Calculated properties

formula  space group  functional  shear elastic modulus [GPa]  modulus of elasticity [GPa]
Co₂Ni₂Pt₅  P4/mmm  r2SCAN meta-GGA  99  260
α-zirconium tungstate  -  r2SCAN+rVV10  31  85